Computed values

amorphous InGaZnO4 of low density (5.53 g/cm³), In atom (neighbours O at 2.04, 2.07, 2.15 and 2.16 Å; nearest metal Ga at 3.10 Å; 2.19 Å from the defect) at an O vacancy (charge +1; the missing O was bonded to 2 In and 1 Ga; nearest metals In at 2.0 Å, In at 2.2 Å, Ga at 2.8 Å, Zn at 3.8 Å and Zn at 4.0 Å)
functional: LAK on r²SCAN geometries
remark: a learned potential made the glass; this form is never the stable one in HSE06
s contribution to the local spin moment in the PAW sphere: 0.021 electrons
α minus β p-electron population in the atom's PAW sphere: 0.026 electrons
d-orbital spin population in the atom's PAW sphere: 0.012 electrons